1. W2CoNiSi2 in R-3m, lattice parameters set to Ta2CoNiSi2 values: r2SCAN+rVV10 density of states within about 0.2 eV of the Fermi level 0.958 states/eV per atom